Computed values

We ran PET-OMat-S (machine-learned potential) on the (110) facet of GaCuIrV (F-43m, No. 216) (18.9 Å film) and found that its surface formation energy is 1.57 J/m².